{"formula": "hydroxylated monoclinic HfO2(001), with 7.6 bridging OH per nm², after adding 7.6 HF per nm²", "case": "one impact of a neutral 50 eV Ar atom, incident along the normal, aimed at a point 0.1 Å from the highest Hf atom, on a line that passes 0.70 Å from F at the top and 1.99 Å from H at the top, slab at 0 K", "xc": "r²SCAN molecular dynamics", "remark": "one trajectory, not a mean", "maximum depth d_max of Ar below the topmost host atom (negative above it) [Å]": 0.25, "closest approach d_min of the incident particle to any F atom [Å]": 1.42, "closest approach d_min of the incident particle to any H atom [Å]": 1.89, "closest approach d_min of the incident particle to any Hf atom [Å]": 1.79, "closest approach d_min of the incident particle to any O atom [Å]": 1.83}